* Fe4Se5 (space group Cmcm): HSE (remark: not the ground state; doubtful: the result may owe much to the strain of another method's geometry) magnetization M 0.90 μ_B/atom
* FeCoAl2 (space group P4/mmm), P4/mmm order with 33% unlike pairs: GGA-PBEsol lattice constant a 2.831 angstrom, unit-cell parameter c 5.676 angstrom, ρ 6.161 g/cm^3, nearest-neighbor distance averaged over all atoms 2.452 angstrom
* LaTlInBiSe4 (space group P2/m): GGA-PBEsol formation energy -0.85 eV atom⁻¹
* GeSi13 (space group Cm), at 0.5 GPa: GGA-PBEsol V/N 20.1 A^3/atom